Compound & Case & Method & Remark & C_Q (e²qQ/h) of ¹⁷O [MHz] & Quadrupolar asymmetry parameter ηQ \\
\hline
low-density a-InGaZnO4 (ρ = 5.53 g/cm³) & O atom (bonded to 2 Ga and 1 Zn; 3.97 Å from the defect) at an O vacancy (charge +2; the missing O was bonded to 2 In and 1 Ga; nearest metals In at 2.2 Å, Ga at 2.3 Å, In at 2.4 Å, In at 3.3 Å and Ga at 3.6 Å) & r²SCAN & such values missed their lab check; a learned potential made the glass & 5.94 & 0.63 \\